DFT results

* SiO2(101) (α-cristobalite, 4.9 single silanols/nm²), band of the symmetric Si-O stretch of O bonded to two Si (mixed with the symmetric Si-C stretch of CH3 bonded to Si; motion of the slab's own bonds; one mode per cell) at the reacting site after the step O-H* + SiMe2(NMe2)2 → O-SiMe2(NMe2)* + HNMe2, in-plane cell area of 1.6 nm²: r2SCAN+rVV10 (remark: such values missed their lab check in r2SCAN+rVV10; the product may have lower forms; less sure, as it couples to atoms that were held) band position (harmonic approximation) 725 cm-1
* wurtzite AlN in P63mc, Ge on Al's site next to a vacancy of Al, charge 0, spin 1, about C1 symmetry, nucleus: Al with 4 N at 1.87 to 1.89 Å, 1.87 Å from the atom with the most spin, the higher in isotropic coupling's size of 2 such: DD-PBE0 on HSE06 geometries ²⁷Al quadrupolar coupling constant -3.57 MHz, local spin population from Voronoi analysis -0.001 electrons
* MgZnO2 (Pmc21) with Ga on 12.5% of the Mg sites (2.6×10²¹ cm⁻³), ordered alloy, periodic array of neutral dopants, at the undoped r2SCAN lattice, no spin-orbit coupling: TASK on r2SCAN geometries (remark: the same calculation in HSE06 missed its lab check) computed change in Eg on adding as many electrons to the undoped host in jellium -0.184 eV, increase in the optical gap ΔEg,opt (undoped host, equal electron density in jellium) 1.350 eV, electron effective mass from the plasma frequency (undoped host in jellium, same n) 0.593 m0, unscreened plasma energy ħω_p of the undoped host at the same electron density in jellium 2.48 eV
* hexagonal NbB2 in P6/mmm, H at a vacancy trap on the B sublattice, B vacancy creation plus H insertion beside 1 B, chemical potentials set by H2 gas and pure boron: RPBE on rescaled r2SCAN geometries (remark: not checked against measurements; the real crystal is probably full of vacancies, unlike this ideal one) solution energy without ZPE correction 1.10 eV, ΔE_sol (with r2SCAN ZPE correction) 1.18 eV
* Ta2N in P-31m, Ar migration by the interstitial mechanism: r2SCAN (remark: not checked against measurements; the lowest interstitial has a host atom off its site, which may take a high barrier to reach; in the undisturbed crystal it would dissolve less, bind to vacancies more strongly and perhaps move faster; the small cell strains the saddle, raising its energy) activation energy for migration in the (001) plane neglecting zero-point energy 0.99 eV, migration energy Em within the (001) plane including zero-point energy 0.98 eV
* the transition state of the gas-phase protolysis SiBr3NH2 + NH3 → SiBr2(NH2)2 + HBr, singlet path: ωB97X-D3(BJ) Si···Br separation in the bond undergoing cleavage 3.16 Å, bond order (Mayer) of the Si–Br bond undergoing cleavage 0.25, H···N separation in the bond undergoing cleavage 1.08 Å, bond order (Mayer) of the H–N bond undergoing cleavage 0.77, length of the developing silicon–nitrogen bond 1.84 Å, Mayer bond order of the forming Si-N bond 0.89
* cubic RhAl in Pm-3m, Cr diffusing by the vacancy mechanism, on the Al sublattice, in a pair with one Al vacancy: PBEsol on r2SCAN geometries (remark: the same calculation in r2SCAN missed its lab check) Q at fixed vacancy concentration 3.04 eV
* A-type La2O3, N_O center, net magnetization 0 μB (q = +1), 1 μB (q = 0), metastable geometry for q = +1: HSE06 (remark: one charge is never the lowest (negative U); a lower electronic state was found; such values missed their lab check) E_rel (q = +1, from the q = 0 geometry) 0.65 eV, SHR in charge state +1, from the geometry of charge state 0 22, effective phonon energy ħΩ in charge state +1, along the +1/0 configuration coordinate 20 meV, E_rel (q = 0, from the q = +1 geometry) 0.77 eV, SHR in charge state 0, from the geometry of charge state +1 26, effective phonon energy ħΩ in charge state 0, along the +1/0 configuration coordinate 22 meV
* Ir_6 cluster on the clean m-ZrO2(-111) surface, minimum-energy surface-parallel geometry: r2SCAN+rVV10 shortest Ir-Ir distance in the cluster 2.33 Å, shortest bond length to surface O 1.91 Å, net Bader charge of the cluster -0.20 e, cluster net spin magnetic moment from Hirshfeld analysis 1.9 μB, adhesion energy of the cluster to the support, without cluster relaxation energy (positive = attractive) 8.72 eV
* MgCp2 adsorbed on bare β-Ga2O3(010), coverage 0.73 per nm², intact: rev-vdW-DF2//r2SCAN+rVV10 (remark: not checked against measurements; partly dissociated, with a bond stretched by over 18%; the surface is metastable, as it has a lower form; a bond of the surface opens) adsorption energy (negative if bound) -3.95 eV
* cubic TiC in Fm-3m, Ti vacancy (V_Ti) diffusion, self-diffusion, μ limits set by elemental reference phases or by vacancy formation energy reaching zero, no competing compounds included: RPBE on r2SCAN geometries (remark: the same calculation in r2SCAN missed its lab check; a lower path may be missing; diffusion in real samples may be far faster) activation energy for diffusion including vacancy formation in the titanium-rich limit 8.61 eV, activation energy for diffusion including vacancy formation in the carbon-rich limit 8.11 eV
* MoC in P-6m2, Ir migration by the vacancy mechanism, on Mo's site, paired with a vacancy of Mo: r2SCAN q_Bader(Ir) at the transition state 0.37 e, magnetic moment of Ir at the transition state 0.01 μB, relaxation volume at the saddle point 1.2 Å^3, shortest Ir–C separation in the transition-state geometry 2.10 Å
* wurtzite GaN in P63mc, Ca on Ga's site next to a vacancy of N, charge +2, atom: Ca with 3 N at 2.22 to 2.26 Å, part of the defect: PBEsol ΔSCF on r2SCAN geometries (remark: such values missed their lab check, which had only other elements) Ca 2p core-level binding energy shift relative to substitutional Ca on the Ga site in charge state -1 2.35 eV
* a-InGaO (In:Ga = 3:1), Ga atom (neighbours O at 1.87, 1.87 and 1.93 Å; H at 1.54 Å; nearest metal In at 2.93 Å; 1.54 Å from the defect) at an O vacancy holding one H (charge 0; as H on metal; the missing O was bonded to 2 In and 1 Ga; nearest metals In at 2.0 Å, Ga at 2.2 Å, Ga at 2.9 Å, In at 3.3 Å and In at 3.6 Å): LAK on r2SCAN geometries (remark: a learned potential made the glass; it may ionize in a larger cell; this form is never the stable one in HSE06) s-orbital spin population in the atom's PAW sphere 0.009 electrons, p spin population ρp inside the atom's PAW sphere 0.010 electrons, d-orbital spin population in the atom's PAW sphere 0.002 electrons
* amorphous indium gallium zinc oxide with an atomic ratio of In:Ga:Zn = 5:1:3, O atom (bonded to 2 In and 2 Zn; 2.49 Å from the defect) at interstitial H (charge +1; as a hydroxyl; nearest metals Zn at 2.6 Å, In at 2.6 Å, In at 2.7 Å, In at 2.7 Å and In at 2.8 Å): HSE06 on r2SCAN geometries (remark: such values missed their lab check; a learned potential made the glass) ¹⁷O C_Q -1.52 MHz
* Ir(acac)(CO)2* → Ir(acac)(CO)* + CO* on Ir(211)/NH (7.7 NH per nm²), 1.82 nm² cell, acac: acetylacetonate: optB88-vdW//rev-vdW-DF2 (remark: the same calculation in rev-vdW-DF2 missed its lab check on clean surfaces' barriers; it may split as it lands; the barrier may be far too high, as the path may not begin at the reactant's lowest pose; the surface itself rearranges; the layer rearranges into a higher form than its reference, and a lower one may exist) forward activation barrier from the adsorbed reactant 0.61 eV